## Zr$_{8}$GeSi$_{7}$ (space group P$\bar{1}$)
r2SCAN meta-GGA results
density: 5.82 g/cc
formation energy with respect to competing phases: 3 meV/atom
cohesive energy (E$_{coh}$): 6.09 eV/atom
total DOS at the Fermi energy: 0.22 per eV per atom

## Nb3Ni (space group Pm-3n)
r2SCAN, from the Fermi surface results
mean intraband plasma frequency: 3.19 eV

## Co$_{2}$FeY$_{2}$ (space group Immm)
r2SCAN meta-GGA results
maximum on-site magnetic moment: 2.78 μ_B
magnetization: 0.00 T
absolute spin polarisation at the Fermi level: 0.00 %
min(E$_{non}$-FM) − E$_{FM}$: -39 meV per magnetic atom

## YZrNi2P2 (space group P63/mmc)
r2SCAN meta-GGA results
density: 6.32 g/cc
formation energy with respect to competing phases: -13 meV/atom
cohesive energy (E$_{coh}$): 5.62 eV/atom
total DOS at the Fermi energy: 0.28 per eV per atom

## Y6Pt2C (space group C2/m), temperature: 300
Boltzmann equation in the hybrid HSE06 results
mean frequency-normalised phonon linewidth at room temperature from HSE06 Boltzmann transport: 2.45 %
relative coherence contribution to the lattice thermal conductivity at room temperature (BTE, HSE06): 6.03 %

## kesterite Cu2ZnGeS4 (space group I-4)
Boltzmann equation in r2SCAN+rVV10 results
r2SCAN BTE coherent share of κ$_{lat}$ at room temperature: 1.45 %
highest-to-lowest directional ratio of lattice thermal conductivity κ$_{l}$ at room temperature obtained by solving the BTE with r2SCAN force constants: 1.01
300 K lattice thermal conductivity (LTC) in the lowest-κ direction from r2SCAN Boltzmann transport calculations: 9.13 W/m·K
average relative linewidth ⟨Γ/ω⟩ at room temperature from the r2SCAN phonon Boltzmann equation: 2.35 %
average lattice thermal conductivity at room temperature from the Boltzmann transport equation with r2SCAN: 9.21 W/m·K

## Al3ErGe3 (space group R-3)
Boltzmann equation in the hybrid HSE06 results
remark: without scattering by electrons; metallic, and in good metals electrons carry most of the heat; the lattice part leaves out scattering by electrons, so may be too high
lattice thermal conductivity anisotropy κ$_{max}$/κ$_{min}$ at room temperature (HSE06): 1.18
κ$_{L}$ along the lowest-κ$_{L}$ direction (HSE06, 300 K): 3.92 W/m·K
mean phonon thermal conductivity at room temperature from Boltzmann transport with the HSE06 hybrid functional: 4.39 W/m·K

## Zn$_{2}$Ag$_{4}$Zr$_{3}$ (space group Cccm)
r2SCAN meta-GGA results
density: 8.62 g/cc
formation energy with respect to competing phases: 24 meV/atom
cohesive energy (E$_{coh}$): 3.65 eV/atom
total DOS at the Fermi energy: 0.33 per eV per atom

## ZnS (space group R3m)
HSE06 hybrid DFT results
calculated VBM–CBM gap: 3.38 eV
experiment: ZnS (β, zincblende, F-43m): band gap = 3.84 eV

## SrHf3N4 (space group P63/mmc)
r2SCAN meta-GGA results
average volume per atom: 12.8 A^3/atom

## La$_{2}$B$_{4}$O$_{9}$ (space group P$\bar{1}$)
r2SCAN meta-GGA results
phononic thermal conductivity κ$_{ph}$ parallel to the crystallographic a axis at room temperature from the BTE at the r2SCAN level: 6.52 W/m·K
lattice thermal conductivity along the b axis at room temperature (BTE, r2SCAN): 5.18 W/m·K
lattice thermal conductivity along [001] at room temperature obtained by solving the BTE with r2SCAN force constants: 5.71 W/m·K
Λ$_{50}$ at room temperature (phonon BTE, r2SCAN): 64.1 nm
mean κ$_{lat}$ at room temperature with no phonon–isotope scattering (r2SCAN phonon BTE): 5.67 W/m·K
proportion of heat-carrying phonon scattering due to four-phonon interactions in an r2SCAN BTE calculation at room temperature: 2.8 %

## foordite (Nb$_{2}$SnO$_{6}$)
HSE06 hybrid DFT results
net spin moment: 0.00 Bohr magnetons per atom

## Be2GeSiP4 (space group I-4), temperature: 600, bands: hse06, doping: 21
Boltzmann transport with scattering in proportion to the density of states (r2SCAN's bands fitted to HSE06's, with spin-orbit coupling) results
n-type Seebeck coefficient S (n = 10²¹ cm⁻³, T = 600 K, τ⁻¹ ∝ DOS): -37 μV/K
thermoelectric power for 10²¹ holes/cm³ at 600 K assuming a relaxation time inversely proportional to the density of states: 53 μV/K

## WNa$_{6}$N$_{4}$ (space group P4$_{2}$/nmc)
BSE on r2SCAN results
linear dichroism at the N 1s absorption edge: 1.10 Mb
redshift of the first nitrogen K-edge peak from the conduction band onset by the Bethe-Salpeter equation: -0.2 eV

## CaMnSb2 (space group P4/nmm)
r2SCAN+DMFT at 600 K with a fixed double counting, paramagnetic, with an assumed rate for phonons results
remark: with mostly assumed scattering
ρ$_{DMFT}$(600 K): 42 uOhm cm
S (DMFT, 600 K): 0.0 μV/K

## CdTi (space group P4/nmm)
r2SCAN, from the Fermi surface results
mean intraband plasma frequency: 4.21 eV